We ran r2SCAN on PbSnZr6 in P-3m1, trigonal ((2,2) superlattice) and found that its enthalpy of formation is -0.31 eV/atom.
We ran r2SCAN on ZrRu2SiGe in P4/mmm (1 + 1 superlattice) (remark: doubtful: the k-mesh, or the interpolation on it, may be too coarse) and found that its DOS near EF (about ±0.4 eV) is 0.420 states/eV per atom.
We ran r2SCAN on Zr2Mg in R-3m, rhombohedral and found that its atomic volume is 23.5 Å³/atom.
When AuAgSr4O4F2 in C2/m, monoclinic is calculated with HLE17, the electron effective mass is 1.01 mₑ.
When Hf2Sc4CuAu in Pmmm (2 + 2 superlattice) is calculated with r2SCAN, the ρ_calc is 7.974 g/cm^3, the ⟨dNN⟩ is 2.945 Å, the a is 3.211 Å, the unit-cell parameter b is 8.123 Å, the unit cell dimension c is 12.73 Å and the mean Cu–neighbor distance (12 nearest neighbors) is 2.964 Å.
When Ga4TeSeS2 in P3m1, trigonal ((1,1) superlattice) is calculated with PET-OMat-S+D3(BJ) (machine-learned potential), the atomic volume is 24.3 Å³/atom.
We ran PET-OMat-S (machine-learned potential) on Cu3Ni3Sn2 in P-6m2 (1 + 1 superlattice) and found that its Debye characteristic temperature from elastic data is 307.6 K.
When GaAlAg2O4 in R-3m, rhombohedral ((2,2) superlattice) is calculated with r²SCAN+D3(BJ), the calculated bandgap energy is 1.41 eV.